titanium diboride on a β-Ga2O3(100) substrate
functional: DFT (r2SCAN)
interface energy: -0.48 J/m²

niobium diboride on an AlGaAs2(110) substrate
functional: DFT (r2SCAN)
interface energy: 1.23 J/m²

RhO2 on ZnO(0001)
functional: DFT (r2SCAN)
interface energy: 1.61 J/m²

Nb3Os on a silicon(110) substrate
functional: DFT (r2SCAN)
interface energy: 0.25 J/m²

TaIr on a cadmium selenide (10-10) substrate
functional: DFT (r2SCAN)
interface energy: 1.01 J/m²

Ag3Sn on a diamond(001) substrate
functional: DFT (r2SCAN)
interface energy: 4.46 J/m²

NiGe on O-terminated diamond(001)
functional: DFT (r2SCAN)
interface energy: -0.70 J/m²

niobium carbide on a gallium nitride (0001) substrate
functional: DFT (r2SCAN)
interface energy: -0.12 J/m²

NbNi3 on a germanium(111) substrate
functional: DFT (r2SCAN)
interface energy: 0.73 J/m²

C49-TiSi2 on a silicon(110) substrate, with O segregated at the interface
functional: DFT (r2SCAN)
interface energy: -0.09 J/m²

trivanadium silicide on a silicon(110) substrate, with As segregated at the interface
functional: DFT (r2SCAN)
interface energy: 0.69 J/m²

lanthanum dihydride on a SiGe(001) substrate
functional: DFT (r2SCAN)
interface energy: -0.33 J/m²